DFT results

non-crystalline InGaZnO4, Zn atom (neighbours O at 1.96, 2.00, 2.01 and 2.07 Å; nearest metal In at 2.95 Å; 2.26 Å from the defect) at an O vacancy holding one H (charge 0; as H on metal; the missing O was bonded to 2 In, 1 Ga and 1 Zn; nearest metals Ga at 2.1 Å, In at 2.2 Å, Zn at 2.3 Å, In at 2.3 Å and Zn at 3.3 Å) by DFT-r2SCAN (remark: a learned potential made the glass; the structure isn't a minimum in HSE06; it may ionize in a larger cell; this form is never the stable one in HSE06) → integrated s spin density within the atom's PAW sphere 0.005 electrons, l = 1 projected spin population in the atom's PAW augmentation sphere 0.007 electrons, d-orbital spin population in the atom's PAW sphere 0.011 electrons